Calculated properties

Task: estimate the r²SCAN + spin-orbit coupling result for HfTi5Mn4 (P4/mmm).
Answer: orbital moment μ_L of Hf for spins parallel to the c axis -0.030 μ_B and hafnium orbital moment m_orb for S ∥ a -0.017 μ_B

Q: What does r²SCAN + spin-orbit coupling give for Fe6NiIr (P4/mmm)?
A: The orbital moment μ_L of Ir for spins parallel to the c axis is 0.101 μ_B and the iridium orbital moment m_orb for S ∥ a is 0.088 μ_B.